Q: What does DFT-r2SCAN give for diffusion of the interstitial N along the coincidence interface of B20 CoSi(001) with Ti-terminated TiN(111) (periodic interface cell with 6:15 surface cells, 0° between the lattices, TiN strain 1.5% × -2.4%) (remark: this method missed its lab check; an idealized interface; the host has moments that may be an artifact; not relaxed in its magnetic state; r2SCAN probably overstates its magnetism; the interface was relaxed in a higher electronic state)?
A: The segregation energy referenced to the identical defect in bulk CoSi (negative values favor segregation) is -3.67 eV.